Calculated properties

When CsAuF3 (I4/mmm) is calculated with DD-RSH-CAM with spin-orbit coupling, the calculated E<sub>g</sub> is 2.12 eV. When AgAlSe2 (P-4m2) is calculated with DFT-HSE06, the calculated E<sub>g</sub> is 1.85 eV. As measured, AgAlSe2 (chalcopyrite, I-42d) has a band gap of 2.55 eV. We ran DD-r2SCANH with spin-orbit coupling on TlHClF (No. 46) and found that its calculated E<sub>g</sub> is 4.91 eV. When Li<sub>6</sub>TlGe (No. 123) is calculated with DFT-r2SCAN, the calculated E<sub>g</sub> is 0.00 eV. We ran DFT-HSE06 on TiO(SeO4) (Cc) and found that its calculated E<sub>g</sub> is 4.44 eV. We ran DFT-HSE06 on KNa<sub>4</sub>H<sub>4</sub>F (No. 87) and found that its calculated E<sub>g</sub> is 5.02 eV. We ran DFT-HSE06 on Ba<sub>3</sub>Te<sub>2</sub>O<sub>9</sub> (No. 194) and found that its calculated E<sub>g</sub> is 4.71 eV. We ran DFT-HSE06 on TlLaMo2O8 (P4/nnc) and found that its calculated E<sub>g</sub> is 4.68 eV.